Relaxed structures from a DFT study of an O vacancy holding one H in amorphous Ga-Sn-Zn oxide (Ga:Sn:Zn = 1:2:4)

They can include metastable forms and reference structures, such as a clean host or a free molecule. Learned potentials proposed many of the starting structures, and made any amorphous part.

A periodic cell (Ga10HO94Sn20Zn40, charge +1), relaxed in HSE06:
165
Lattice="12.7507 0 0 0 12.7507 0 0 0 12.7507" pbc="T T T"
Zn 9.255 3.45 0.107
O 7.283 6.658 0.183
Sn 9.248 6.705 0.183
Zn 0.736 8.644 0.314
O 4.008 7.135 0.377
Zn 8.169 0.465 0.569
Ga 3.775 0.799 0.636
Ga 5.629 10.842 0.693
O 0.201 1.977 0.81
O 10.983 7.517 0.877
O 2.168 9.873 0.856
Zn 10.907 11.242 0.894
Zn 6.407 3.172 1.034
Zn 0.868 0.165 1.051
O 10.024 5.016 1.064
Sn 4.041 5.278 1.063
O 2.433 4.119 1.167
O 7.201 9.481 1.218
O 5.037 1.778 1.449
O 10.151 2.224 1.361
Sn 12.013 5.748 1.41
Zn 3.444 8.521 1.465
O 6.722 12.084 1.555
O 0.788 7.044 1.703
O 7.526 1.831 1.878
O 5.767 4.714 1.919
Zn 6.876 7.58 1.921
O 2.57 0.245 1.952
O 4.669 9.998 2.021
O 12.419 11.783 1.976
O 9.342 12.519 2.037
O 9.994 9.911 2.23
O 8.776 7.104 2.341
Sn 8.254 10.85 2.313
Zn 2.994 11.033 2.296
Zn 11.891 2.418 2.412
O 12.539 4.236 2.763
Zn 9.155 5.238 2.876
Sn 6.026 0.839 2.98
O 3.553 5.594 2.978
Sn 10.404 8.165 3.015
Sn 9.102 1.658 3.121
Zn 1.89 4.513 3.089
O 2.928 8.302 3.343
O 12.335 8.946 3.275
O 11.06 6.232 3.365
Ga 12.738 10.806 3.45
Sn 1.11 7.685 3.611
O 8.667 3.628 3.654
Zn 4.998 4.279 3.658
O 6.029 7.704 3.661
Zn 5.632 9.769 3.715
O 4.67 12.405 3.746
Zn 2.966 0.422 3.93
O 1.848 10.923 3.924
O 10.909 1.696 3.967
Zn 4.243 7.061 4.006
O 7.415 10.457 4.01
O 5.407 2.446 4.127
O 7.66 0.582 4.228
O 1 5.9 4.419
O 2.77 3.724 4.729
Sn 11.987 4.992 4.743
O 9.922 8.555 4.928
O 11.885 11.307 4.956
O 1.709 0.992 5.171
O 4.457 9.716 5.23
O 4.934 5.563 5.313
Zn 6.647 6.872 5.351
O 12.681 3.257 5.519
Zn 8.465 4.304 5.5
O 1.349 8.452 5.509
Zn 7.661 11.737 5.47
O 8.431 6.294 5.627
Sn 2.551 10.014 5.66
Ga 10.917 2.221 5.763
O 10.418 4.08 5.802
Zn 10.681 10.159 5.835
Ga 5.709 2.391 5.893
Zn 0.392 12.437 5.881
Sn 1.741 2.713 6.089
Ga 3.655 4.636 6.161
O 11.697 6.269 6.31
O 9.297 1.543 6.43
O 6.954 3.607 6.414
Sn 9.845 7.369 6.594
O 11.815 0.804 6.808
O 4.042 2.768 6.8
Zn 0.254 7.632 6.838
O 6.667 10.718 6.816
O 9.223 11.104 6.803
O 1.695 11.363 6.774
O 5.784 7.7 6.931
Ga 5.259 9.572 6.932
O 6.029 1.108 7.208
O 2.175 4.677 7.232
O 11.312 8.772 7.16
Zn 9.953 0.007 7.386
Zn 7.864 2.254 7.475
O 3.503 9.628 7.576
Zn 11.182 4.742 7.725
O 1.155 2.394 7.984
Ga 7.971 10.22 8.068
O 9.811 6.034 8.151
O 8.679 8.39 8.183
Ga 12.307 1.503 8.435
Sn 4.559 1.497 8.505
O 11.175 2.957 8.528
O 1.132 7.755 8.541
Zn 2.347 11.197 8.609
Sn 6.121 7.445 8.839
Zn 11.971 9.395 8.826
O 6.256 9.405 8.937
O 3.1 0.232 9.051
Sn 1.686 4.043 9.129
Zn 2.754 8.614 9.132
O 8.221 2.803 9.236
O 10.232 0.553 9.282
O 12.529 5.082 9.343
O 3.363 2.832 9.484
O 0.717 10.425 9.456
O 8.074 11.323 9.554
O 0.302 0.432 9.697
Ga 9.87 2.336 9.672
Sn 9.344 7.058 9.755
O 7.329 6.39 9.916
O 4.432 7.612 9.867
O 10.88 10.638 10.045
O 5.661 1.003 10.087
O 11.407 7.766 10.078
H 5.795 3.568 10.153
O 2.223 5.594 10.197
Sn 0.509 6.796 10.161
O 3.234 10.197 10.281
Zn 5.023 9.74 10.376
Sn 2.038 1.175 10.511
Zn 6.603 12.188 10.563
Zn 7.017 2.401 10.657
O 1.021 2.909 10.733
Sn 9.55 12.027 10.727
Sn 12.615 11.49 10.877
Zn 11.406 4.551 10.98
Zn 4.412 3.229 11.104
O 9.775 5.716 11.197
O 10.47 2.879 11.329
Zn 3.404 6.706 11.312
O 8.128 0.614 11.443
O 9.086 8.25 11.442
O 1.517 7.774 11.5
Zn 10.833 9.142 11.509
Zn 6.627 5.356 11.63
O 6.224 10.523 11.662
O 1.467 12.384 11.844
O 4.678 4.941 11.921
O 11.215 12.604 11.899
O 3.264 1.838 11.966
Zn 2.764 10.808 12.02
Zn 7.865 9.586 12.105
O 7.452 3.604 12.211
O 12.619 5.046 12.411
O 12.258 10.058 12.365
O 9.248 10.924 12.411
Zn 11.337 1.632 12.563
Zn 1.177 3.491 12.642
O 4.251 11.902 12.748
